the reaction Ru(Me-amd)2(CO)2* → Ru(Me-amd)2(CO)* + CO* on Ru(10-15) precovered with 5.9 CO per nm², 1.69 nm² cell, Me-amd: N,N'-dimethylacetamidinate
functional: harmonic transition-state theory on r2SCAN+rVV10//rev-vdW-DF2
remark: the same calculation in rev-vdW-DF2 missed its lab check on clean surfaces' barriers; the saddle has no imaginary mode on a rigid slab; any barrier to entering the layer is left out; may be too fast, as any rise to the separated fragments isn't counted
log10 of the reaction probability per collision from the gas (300 °C, if the layer doesn't block it): 0.0

hydrogen loss from adsorbed SiH₃N(CH₃)₂ (SiH₃N(CH₃)₂* → SiH₂N(CH₃)₂* + H*) on the Si-terminated C54-TiSi₂(111) slab carrying 4.4 preadsorbed CH₃CH(CH₃)O/nm², cell cross-section 1.36 nm^2
functional: harmonic transition-state theory on optB88-vdW//rev-vdW-DF2
remark: the same calculation in rev-vdW-DF2 missed its lab check on clean surfaces' barriers; the layer has a lower arrangement that the search missed; the surface itself rearranges; counts from the reactant's rearranged layer; the top may be too high, as its layer is in a higher form than the reactant's; the search may have missed a lower arrangement of the layer; may be too fast, as any rise to the separated fragments isn't counted
log10 of the reaction probability per collision from the gas (300 °C, if the layer doesn't block it): -16.5